Ca<sub>3</sub>YO<sub>4</sub> (C2/m), (100) face by r2SCAN → specific surface energy 0.84 J/m2